First-principles data

clean monoclinic HfO$_2$(-111) slab, surface Hf atom (bonded to 6 O, and to F of the adsorbate; 1.4 Å below the adsorbate-free surface's top heavy atom) beside intact adsorbed XeF2, coverage 0.76 per nm² | HSE06 ΔSCF on r2SCAN+rVV10 geometries (remark: its lab check passed, but had no case like this; its calibration, in a metal, may not carry over; at best metastable, as a reacted form is lower; less sure for a transition metal in a compound) | core-level Hf 4f7/2 binding energy (from the vacuum level of the adsorbate-free surface, calibrated to one measured line) 21.74 eV
bare C54-TiSi2(001), Hf atom (bonded to 4 N, and to 2 Si of the surface) of intact adsorbed Hf(NEtMe)4, coverage 0.64 per nm² | PBEsol ΔSCF on r2SCAN+rVV10 geometries (remark: its lab check passed, but had no case like this; the thin slab distorts; the surface is metastable, as it has a lower form; its calibration, in a metal, may not carry over; less sure for a transition metal in a compound) | core-level Hf 4f7/2 binding energy (from the Fermi level, calibrated to one measured line) 15.41 eV
hydroxyl-terminated alpha-Al$_2$O$_3$(0001) with 5.1 terminal and 5.1 bridging OH groups per square nanometer, Hf atom (bonded to 4 Cl, and to 2 O of the surface) of intact adsorbed HfCl4, coverage 0.73 per nm² | PBEsol ΔSCF on r2SCAN+rVV10 geometries (remark: its lab check passed, but had no case like this; its calibration, in a metal, may not carry over; a bond of the surface opens; less sure for a transition metal in a compound) | core-level Hf 4f7/2 binding energy (from the vacuum level of the adsorbate-free surface, calibrated to one measured line) 23.11 eV
bare TiO$_2$ anatase (101) surface, Hf atom (in C4H12HfN2; bonded to 2 N, and to 4 O of the surface) of the adsorbed product of the step Hf(NMe2)3* → Hf(NMe2)2* + NMe2* (earlier: Hf(NMe2)4 dissociates at its bond to NMe2), coverage 0.86 per nm² | PBEsol ΔSCF on r2SCAN+rVV10 geometries (remark: its lab check passed, but had no case like this; its calibration, in a metal, may not carry over; the product may have lower forms; less sure for a transition metal in a compound) | core-level Hf 4f7/2 binding energy (from the vacuum level of the adsorbate-free surface, calibrated to one measured line) 21.26 eV
AlN(10-10), with one OH on each top Al and one H on each top N, Hf atom (bonded to 4 N, and to O of the surface) of intact adsorbed Hf(NMe2)4, coverage 1.08 per nm² | HSE06 ΔSCF on r2SCAN+rVV10 geometries (remark: its lab check passed, but had no case like this; the surface is metastable, as it has a lower form; its calibration, in a metal, may not carry over; at best metastable, as a reacted form is lower; less sure for a transition metal in a compound) | core-level Hf 4f7/2 binding energy (from the vacuum level of the adsorbate-free surface, calibrated to one measured line) 19.44 eV